We ran r2SCAN on an O atom (bonded to 1 In and 3 Zn; 3.70 Å from the defect) at an O vacancy holding one H (charge -1; as H on metal; the missing O was bonded to 2 In and 1 Ga; nearest metals Zn at 1.7 Å, In at 2.0 Å, In at 2.5 Å, Zn at 3.0 Å and Ga at 3.5 Å) in amorphous InGaZnO4 (cooled at 270 K/ps) (remark: not checked against measurements; a learned potential made the glass; it may ionize in a larger cell; metals trap two of the electrons, and in HSE06 such forms are almost never as stable as charge +1; without the cell's charged background, about 0.2 eV higher per unit of positive charge; with the core hole its sign may differ) and found that its O 1s binding energy shift in the initial-state approximation, relative to the O mean in the pristine film is -0.08 eV and its O 1s binding energy shift in the initial-state approximation, relative to the same atom without the defect is -0.48 eV.